Ta4Nb2C2N (#1)
functional: PBE
remark: doubtful: it includes the strain energy of another functional's geometry
energy of mixing from Ta4Nb2N3 and Ta4Nb2C3 in the Cm structure: -14.29 meV/atom